{"compound": "SnSO", "space_group": "P213", "method": "TPSS", "remark": "doubtful: it includes the strain energy of another functional's geometry", "enthalpy of mixing ΔH_mix from the Pa-3 end members SnO2 and SnS2 [meV/atom]": 59.89}